Task: estimate the r²SCAN+rVV10 result for the reaction O-H* + ZrCp(NMe2)3 → O-Zr(C5H5)(NMe2)2* + HNMe2 (first ligand exchange) on hydroxylated m-ZrO2(-111) (2.3 terminal OH, 2.3 bridging OH and 2.3 H2O per nm²) (1.33 nm² simulation cell).
Answer: Bader charge on the reacting H atom in the transition state 0.63 e, Bader charge on the reacting Zr atom in the transition state 2.31 e and Bader charge on the reacting N atom in the transition state -1.24 e